Simulation summary

## reaction Al(CH3CH(CH2)CH3)3Cl* + ScCp2* → Sc(CH3CH(CH2)CH3)Cp2* + Al(CH3CH(CH2)CH3)2Cl* on Al/Sc-terminated Al3Sc(111)
rev-vdW-DF2 results
stretched Al-C bond length in the TS geometry (bond breaking): 2.56 Å
forming C-Sc bond distance at the TS: 2.55 Å
imaginary frequency of the transition state (magnitude, rigid slab): 266 1/cm
transition-state net Bader charge of the adsorbate: -0.51 e
zero-point energy contribution to the forward activation barrier: 0.01 eV

## formation of AlBr* and CH3CH(CH2)CH3* from Al(CH3CH(CH2)CH3)Br* on the Al3Ti(110) surface terminated by aluminum
rev-vdW-DF2 results
stretched Al-C bond length in the TS geometry (bond breaking): 2.61 Å
imaginary frequency of the transition state (magnitude, rigid slab): 48 1/cm
transition-state net Bader charge of the adsorbate: -0.89 e
zero-point energy contribution to the forward activation barrier: -0.02 eV

## the reaction Al(CH3)3* → Al(CH3)2* + CH3* on Al-terminated θ-CuAl2(001) precovered with 1.6 hfac per nm², 1.83 nm² cell, hfac: hexafluoroacetylacetonate
rev-vdW-DF2 results
remark: the barrier may be far too high, as the path may not begin at the reactant's lowest pose; the surface itself rearranges; the layer rearranges into a higher form than its reference, and a lower one may exist
stretched Al-C bond length in the TS geometry (bond breaking): 2.92 Å
imaginary frequency of the transition state (magnitude, rigid slab): 47 1/cm
transition-state net Bader charge of the adsorbate: -0.39 e
zero-point energy contribution to the forward activation barrier: 0.02 eV

## Al(CH2CHCH2)(CH3)* → Al(CH2CHCH2)* + CH3* on Al/Ni-terminated NiAl(110)
rev-vdW-DF2 results
stretched Al-C bond length in the TS geometry (bond breaking): 2.99 Å
imaginary frequency of the transition state (magnitude, rigid slab): 70 1/cm
transition-state net Bader charge of the adsorbate: 0.19 e
zero-point energy contribution to the forward activation barrier: -0.03 eV